Calculated properties

When the band of the Si-Ge stretch of GeH3 bonded to Si (mixed with the motion of the slab's own bonds; 2 modes per cell) at the reacting site after the step Ge2H6(g) → GeH3* + GeH3* (at the two atoms of one dimer (bare Si and bare Si)) on otherwise H-covered Si(001)-2×1 (2.4 nm² cell) is calculated with r2SCAN+rVV10 (remark: the product may have lower forms; less sure, as it couples to atoms that were held), the portion of the band attributable to the stated motion is 53 %. When the band of the bend of OH bonded to Si (mixed with the Si-O stretch of OH bonded to Si; one mode per cell) at the reacting site before the step O-H* + SiMe3(NMe2) → O-SiMe3* + HNMe2 on dried amorphous SiO2 with strained, exposed Si sites and 1.4 free OH/nm² (lateral cell size 1.5 nm²) is calculated with r2SCAN+rVV10 (remark: one small patch, and a learned potential made the glass), the portion of the band attributable to the stated motion is 62 %.